[r²SCAN] GaAl6As6Sb in Cm, neutral H interstitial, 42-atom cell, from the pure elements: formation enthalpy = 1.8 eV
[r²SCAN] NbW3CN3 in Cm, Mo substitutional on W (next to 1 C and 5 N), on 1 of 9 sublattice sites: D(E) averaged from about 0.4 eV below to about 0.4 eV above EF = 0.357 states/eV per atom
[PET-MAD-S 1.6 (machine-learned potential)] HfZrCTe in P-3m1, Ti substitutional on Hf, on 1 of 8 sublattice sites: ΔE_sub = 0.3 eV
[r²SCAN] ScPd5In4 in P4/mmm, neutral O interstitial, periodic cell with 40 atoms: max. displacement of host atoms = 0.597 Å